PBE gives SnHfGe2 (space group R3m) a ΔE_f of 0.3 eV atom⁻¹.

LAK gives ordered Ta₀.₅Nb₀.₅B₂ (space group Immm, orthorhombic) a density of states N(E) averaged over approximately E_F ± 0.4 eV of 0.307 states/eV per atom.

PET-OMat-S (machine-learned potential) gives the (001) surface of MgCuAl2 (space group Cmcm) (3.5 Å film) an E_surf of 1.4 J/m^2.

LAK gives Na3BiO4 (space group P2/c) a CBM effective mass of 0.39 m₀.